We ran DFT-PBEsol on AlGa3AsSb3 [Pmm2] and found that its lowest q = 0 optical phonon frequency ν_opt (minus sign if imaginary) is 49.90 1/cm.